Computed values

scalar-relativistic r2SCAN predicts that an isolated neutral Co–Rh atom pair (lowest-energy state found, separate α and β spatial orbitals) has an expectation value of S² (0.7 Å apart) of 2.07, an expectation value of S² (0.8 Å apart) of 2.13, an expectation value of S² (0.9 Å apart) of 2.20, an expectation value of S² (1 Å apart) of 2.25, an expectation value of S² (1.1 Å apart) of 2.27 and an expectation value of S² (1.2 Å apart) of 2.24. scalar-relativistic r2SCAN gives an isolated pair of neutral Ne and Zn atoms (lowest electronic state found, spin-unrestricted) an expectation value of S² (1.6 Å apart) of 0.00, an expectation value of S² (1.8 Å apart) of 0.00, an expectation value of S² (2 Å apart) of 0.00, an expectation value of S² (2.2 Å apart) of 0.00, an expectation value of S² (2.4 Å apart) of 0.00 and an expectation value of S² (2.6 Å apart) of 0.00. scalar-relativistic r2SCAN predicts that an isolated neutral N–Kr atom pair (lowest-energy state found, separate α and β spatial orbitals) has an expectation value of S² (0.9 Å apart) of 0.75, an expectation value of S² (1 Å apart) of 0.75, an expectation value of S² (1.1 Å apart) of 0.75, an expectation value of S² (1.2 Å apart) of 0.76, an expectation value of S² (1.3 Å apart) of 0.76 and an expectation value of S² (1.4 Å apart) of 0.76. scalar-relativistic r2SCAN predicts that an isolated neutral Kr–Tl atom pair (lowest-energy state found, separate α and β spatial orbitals) has an expectation value of S² (2.4 Å apart) of 0.75, an expectation value of S² (2.6 Å apart) of 0.75, an expectation value of S² (2.8 Å apart) of 0.75, an expectation value of S² (3 Å apart) of 0.75, an expectation value of S² (3.25 Å apart) of 0.75 and an expectation value of S² (3.5 Å apart) of 0.75. scalar-relativistic r2SCAN predicts that an isolated system of two neutral iron atoms (lowest-energy state found, separate α and β spatial orbitals) has an expectation value of S² (1.2 Å apart) of 0.65, an expectation value of S² (1.3 Å apart) of 2.01, an expectation value of S² (1.4 Å apart) of 6.04, an expectation value of S² (1.5 Å apart) of 6.05, an expectation value of S² (1.6 Å apart) of 6.06 and an expectation value of S² (1.8 Å apart) of 12.13. scalar-relativistic r2SCAN gives an isolated pair of neutral Cu and Se atoms (lowest electronic state found, spin-unrestricted) an expectation value of S² (1.2 Å apart) of 0.75, an expectation value of S² (1.3 Å apart) of 0.75, an expectation value of S² (1.4 Å apart) of 0.75, an expectation value of S² (1.5 Å apart) of 0.75, an expectation value of S² (1.6 Å apart) of 0.75 and an expectation value of S² (1.8 Å apart) of 0.76. scalar-relativistic r2SCAN predicts that an isolated neutral Sb–W atom pair (lowest-energy state found, separate α and β spatial orbitals) has an expectation value of S² (1.5 Å apart) of 3.79, an expectation value of S² (1.6 Å apart) of 3.78, an expectation value of S² (1.8 Å apart) of 3.79, an expectation value of S² (2 Å apart) of 3.84, an expectation value of S² (2.2 Å apart) of 4.02 and an expectation value of S² (2.4 Å apart) of 4.42. scalar-relativistic r2SCAN predicts that an isolated pair of neutral P and Ni atoms (lowest electronic state found, spin-unrestricted) has an expectation value of S² (1.1 Å apart) of 3.76, an expectation value of S² (1.2 Å apart) of 3.76, an expectation value of S² (1.3 Å apart) of 3.76, an expectation value of S² (1.4 Å apart) of 0.76, an expectation value of S² (1.5 Å apart) of 0.76 and an expectation value of S² (1.6 Å apart) of 0.76. scalar-relativistic r2SCAN predicts that an isolated system of two neutral krypton atoms (lowest-energy state found, separate α and β spatial orbitals) has an expectation value of S² (0.3 Å apart) of 0.00, an expectation value of S² (0.35 Å apart) of 0.00, an expectation value of S² (0.4 Å apart) of 0.68, an expectation value of S² (0.45 Å apart) of 0.00, an expectation value of S² (0.5 Å apart) of 0.00 and an expectation value of S² (0.6 Å apart) of 2.00. scalar-relativistic r2SCAN predicts that an isolated neutral Rb–Te atom pair (lowest-energy state found, separate α and β spatial orbitals) has an expectation value of S² (2.2 Å apart) of 0.76, an expectation value of S² (2.4 Å apart) of 0.76 and an expectation value of S² (2.6 Å apart) of 0.76. scalar-relativistic r2SCAN predicts that an isolated pair of neutral Na and Ti atoms (lowest electronic state found, spin-unrestricted) has an expectation value of S² (0.4 Å apart) of 0.76, an expectation value of S² (0.45 Å apart) of 0.75, an expectation value of S² (0.5 Å apart) of 0.75, an expectation value of S² (0.6 Å apart) of 0.75, an expectation value of S² (0.7 Å apart) of 0.76 and an expectation value of S² (0.8 Å apart) of 0.78. scalar-relativistic r2SCAN predicts that an isolated pair of neutral Cr and La atoms (lowest electronic state found, spin-unrestricted) has an expectation value of S² (0.7 Å apart) of 0.76, an expectation value of S² (0.8 Å apart) of 0.76, an expectation value of S² (0.9 Å apart) of 0.75, an expectation value of S² (1 Å apart) of 0.75, an expectation value of S² (1.1 Å apart) of 0.76 and an expectation value of S² (1.2 Å apart) of 0.75. scalar-relativistic r2SCAN predicts that an isolated neutral S–V atom pair (lowest-energy state found, separate α and β spatial orbitals) has an expectation value of S² (1.8 Å apart) of 3.83. scalar-relativistic r2SCAN predicts that an isolated pair of neutral Cl and Lu atoms (lowest electronic state found, spin-unrestricted) has an expectation value of S² (1.3 Å apart) of 0.00, an expectation value of S² (1.4 Å apart) of 0.00, an expectation value of S² (1.5 Å apart) of 0.00, an expectation value of S² (1.6 Å apart) of 0.00, an expectation value of S² (1.8 Å apart) of 0.00 and an expectation value of S² (2 Å apart) of 0.00. scalar-relativistic r2SCAN predicts that an isolated neutral K–Hg atom pair (lowest-energy state found, separate α and β spatial orbitals) has an expectation value of S² (2.2 Å apart) of 0.75, an expectation value of S² (2.4 Å apart) of 0.75, an expectation value of S² (2.6 Å apart) of 0.75, an expectation value of S² (2.8 Å apart) of 0.75, an expectation value of S² (3 Å apart) of 0.75 and an expectation value of S² (3.25 Å apart) of 0.75. scalar-relativistic r2SCAN predicts that an isolated pair of neutral O and Zn atoms (lowest electronic state found, spin-unrestricted) has an expectation value of S² (0.9 Å apart) of 0.00, an expectation value of S² (1 Å apart) of 0.00, an expectation value of S² (1.1 Å apart) of 0.00, an expectation value of S² (1.2 Å apart) of 0.00, an expectation value of S² (1.3 Å apart) of 0.00 and an expectation value of S² (1.4 Å apart) of 0.00. scalar-relativistic r2SCAN predicts that an isolated neutral Ar–Xe atom pair (lowest-energy state found, separate α and β spatial orbitals) has an expectation value of S² (2 Å apart) of 0.00, an expectation value of S² (2.2 Å apart) of 0.00, an expectation value of S² (2.4 Å apart) of 0.00, an expectation value of S² (2.6 Å apart) of 0.00, an expectation value of S² (2.8 Å apart) of 0.00 and an expectation value of S² (3 Å apart) of 0.00. scalar-relativistic r2SCAN gives an isolated pair of neutral He and Xe atoms (lowest electronic state found, spin-unrestricted) an expectation value of S² (2.4 Å apart) of 0.00, an expectation value of S² (2.6 Å apart) of 0.00, an expectation value of S² (2.8 Å apart) of 0.00, an expectation value of S² (3 Å apart) of 0.00 and an expectation value of S² (3.25 Å apart) of 0.00. scalar-relativistic r2SCAN predicts that an isolated neutral O–Co atom pair (lowest-energy state found, separate α and β spatial orbitals) has an expectation value of S² (0.125 Å apart) of 0.77, an expectation value of S² (0.15 Å apart) of 0.80, an expectation value of S² (0.2 Å apart) of 0.78, an expectation value of S² (0.25 Å apart) of 0.78, an expectation value of S² (0.3 Å apart) of 0.78 and an expectation value of S² (0.35 Å apart) of 0.78. scalar-relativistic r2SCAN gives an isolated neutral Al–I atom pair (lowest-energy state found, separate α and β spatial orbitals) an expectation value of S² (1.2 Å apart) of 0.00, an expectation value of S² (1.3 Å apart) of 0.00, an expectation value of S² (1.4 Å apart) of 0.00, an expectation value of S² (1.5 Å apart) of 0.00, an expectation value of S² (1.6 Å apart) of 0.00 and an expectation value of S² (1.8 Å apart) of 0.00. scalar-relativistic r2SCAN predicts that an isolated neutral V–Zr atom pair (lowest-energy state found, separate α and β spatial orbitals) has an expectation value of S² (0.6 Å apart) of 0.75, an expectation value of S² (0.7 Å apart) of 0.75, an expectation value of S² (0.8 Å apart) of 0.76, an expectation value of S² (0.9 Å apart) of 0.76, an expectation value of S² (1 Å apart) of 0.75 and an expectation value of S² (1.1 Å apart) of 0.75. scalar-relativistic r2SCAN gives an isolated neutral As–Ir atom pair (lowest-energy state found, separate α and β spatial orbitals) an expectation value of S² (1.4 Å apart) of 0.00, an expectation value of S² (1.5 Å apart) of 0.00, an expectation value of S² (1.6 Å apart) of 0.00, an expectation value of S² (1.8 Å apart) of 0.00 and an expectation value of S² (2 Å apart) of 0.00. scalar-relativistic r2SCAN predicts that an isolated neutral Si–Ca atom pair (lowest-energy state found, separate α and β spatial orbitals) has an expectation value of S² (1 Å apart) of 0.00, an expectation value of S² (1.1 Å apart) of 0.00, an expectation value of S² (1.2 Å apart) of 0.00, an expectation value of S² (1.3 Å apart) of 0.00, an expectation value of S² (1.4 Å apart) of 0.00 and an expectation value of S² (1.5 Å apart) of 0.00. scalar-relativistic r2SCAN predicts that an isolated neutral Se–Re atom pair (lowest-energy state found, separate α and β spatial orbitals) has an expectation value of S² (0.8 Å apart) of 0.76, an expectation value of S² (0.9 Å apart) of 0.76, an expectation value of S² (1 Å apart) of 0.76, an expectation value of S² (1.1 Å apart) of 0.75, an expectation value of S² (1.2 Å apart) of 0.75 and an expectation value of S² (1.3 Å apart) of 0.75.